According to DFT (PBEsol), Li2ZrP2 in P-3m1 has a lowest Γ-point phonon frequency excluding acoustic modes (imaginary reported as negative) of 181.6 cm-1.
At the r2SCAN meta-GGA level, In4AlSb5 in I-4m2 shows a lowest Γ-point phonon frequency excluding acoustic modes (imaginary reported as negative) of 36.65 cm-1.